DFT results

Calculations on TeI (tellurium monoiodide) (space group P-3m1, no. 164) with r²SCAN with spin-orbit coupling yield an E_inv (r2SCAN, negative for inverted bands) of -0.24 eV.
With r²SCAN with spin-orbit coupling, we obtain for BiSe (bismuth monoselenide) (space group I4/mmm, no. 139) an E_inv (r2SCAN, negative for inverted bands) of -0.29 eV.
Calculations on Os2VGa (space group Fm-3m, no. 225) with r²SCAN with spin-orbit coupling yield an E_inv (r2SCAN, negative for inverted bands) of -0.40 eV.
Calculations on NaCl-type tin monosulfide with r²SCAN with spin-orbit coupling yield an E_inv (r2SCAN, negative for inverted bands) of -0.64 eV.
Calculations on La2IrAs (space group I4_1/amd, no. 141) with r²SCAN with spin-orbit coupling yield an E_inv (r2SCAN, negative for inverted bands) of 0.68 eV.
Calculations on CdBi2Se (space group P63/mmc) with r²SCAN with spin-orbit coupling yield an E_inv (r2SCAN, negative for inverted bands) of -1.48 eV.
With r²SCAN with spin-orbit coupling, we obtain for Bi2CdTe4 (space group R-3m, no. 166) an E_inv (r2SCAN, negative for inverted bands) of -0.11 eV.
Calculations on GeAsTe (space group P-3m1, no. 164) with r²SCAN with spin-orbit coupling yield an E_inv (r2SCAN, negative for inverted bands) of -0.97 eV.
Calculations on ThIrSb (space group Pnma, no. 62) with r²SCAN with spin-orbit coupling yield an E_inv (r2SCAN, negative for inverted bands) of -0.41 eV.
With r²SCAN with spin-orbit coupling, we obtain for half-Heusler yttrium platinum antimonide an E_inv (r2SCAN, negative for inverted bands) of 0.34 eV.
Calculations on Na5Bi2H (space group Immm, no. 71) with r²SCAN with spin-orbit coupling yield an E_inv (r2SCAN, negative for inverted bands) of -0.78 eV.
With r²SCAN with spin-orbit coupling, we obtain for SnSbTe (space group P-3m1, no. 164) an E_inv (r2SCAN, negative for inverted bands) of -0.75 eV.
Calculations on BiBr (space group C2/m) with r²SCAN with spin-orbit coupling yield an E_inv (r2SCAN, negative for inverted bands) of -0.05 eV.
With r²SCAN with spin-orbit coupling, we obtain for PbSn2SeS2 (space group I4/mmm) an E_inv (r2SCAN, negative for inverted bands) of -0.37 eV.
With r²SCAN with spin-orbit coupling, we obtain for SrAgBi (space group P6_3/mmc, no. 194) an E_inv (r2SCAN, negative for inverted bands) of -0.89 eV.
With r²SCAN with spin-orbit coupling, we obtain for Pb2In2Te3 (space group R-3m, no. 166) an E_inv (r2SCAN, negative for inverted bands) of -0.30 eV.
With r²SCAN with spin-orbit coupling, we obtain for Bi2Po2S (space group R-3m, no. 166) an E_inv (r2SCAN, negative for inverted bands) of -1.21 eV.
With r²SCAN with spin-orbit coupling, we obtain for Na2AuBi (space group Cmcm) an E_inv (r2SCAN, negative for inverted bands) of 0.34 eV.
With r²SCAN with spin-orbit coupling, we obtain for RaPb2P2 (space group R-3m, no. 166) an E_inv (r2SCAN, negative for inverted bands) of 0.07 eV.
Calculations on hexagonal sodium bismuthide (space group P6_3/mmc, no. 194) with r²SCAN with spin-orbit coupling yield an E_inv (r2SCAN, negative for inverted bands) of -0.21 eV.
With r²SCAN with spin-orbit coupling, we obtain for AcP (actinium phosphide) (space group Fm-3m, no. 225) an E_inv (r2SCAN, negative for inverted bands) of 0.27 eV.
With r²SCAN with spin-orbit coupling, we obtain for AgIn3As2Se2 (space group P-4m2, no. 115) an E_inv (r2SCAN, negative for inverted bands) of 0.08 eV.
With r²SCAN with spin-orbit coupling, we obtain for Y2CI2 (space group P-3m1) an E_inv (r2SCAN, negative for inverted bands) of 1.17 eV.
Calculations on CI4 (carbon tetraiodide) (space group I-42m, no. 121) with r²SCAN with spin-orbit coupling yield an E_inv (r2SCAN, negative for inverted bands) of 1.38 eV.